{"formula": "h-BN", "case": "B-on-N antisite defect next to a Mg atom occupying a B lattice site, at the measured lattice, charge +2, spin 1/2, about Cs symmetry, nucleus: B with 3 N at 1.53 to 1.62 Å, part of the defect and with the most spin", "xc": "HSE06", "remark": "in a test radical the isotropic part was over 25% off the all-electron value", "principal ¹¹B hyperfine coupling constant of smallest magnitude [MHz]": 140, "principal ¹¹B hyperfine coupling constant with the second-largest absolute value [MHz]": 141, "boron-11 HFC principal value (largest in magnitude) [MHz]": 231, "core-polarization contribution to the ¹¹B isotropic hyperfine coupling constant [MHz]": -39.7}
{"formula": "sinoite (Si2N2O)", "case": "Al atom occupying a Si lattice site next to a B atom occupying a Si lattice site, charge 0, spin 1, about C1 symmetry, nucleus: B with 1 O at 1.44 Å and 3 N at 1.54 to 1.66 Å, part of the defect, 1.58 Å from the atom with the most spin", "xc": "HSE06", "remark": "in a test radical the isotropic part was over 25% off the all-electron value", "principal ¹¹B hyperfine coupling constant of smallest magnitude [MHz]": -14.6, "principal ¹¹B hyperfine coupling constant with the second-largest absolute value [MHz]": -17.0, "boron-11 HFC principal value (largest in magnitude) [MHz]": -18.4, "core-polarization contribution to the ¹¹B isotropic hyperfine coupling constant [MHz]": 1.85}
{"formula": "diamond (C)", "case": "B on a lattice site next to Mg on a lattice site, charge 0, spin 1/2, about Cs symmetry, nucleus: B with 3 C at 1.52 Å and 1 Mg at 1.88 Å, part of the defect, 3.24 Å from the atom with the most spin", "xc": "HSE06", "remark": "in a test radical the isotropic part was over 25% off the all-electron value", "principal ¹¹B hyperfine coupling constant of smallest magnitude [MHz]": -4.56, "principal ¹¹B hyperfine coupling constant with the second-largest absolute value [MHz]": -6.00, "boron-11 HFC principal value (largest in magnitude) [MHz]": -6.34, "core-polarization contribution to the ¹¹B isotropic hyperfine coupling constant [MHz]": -0.21}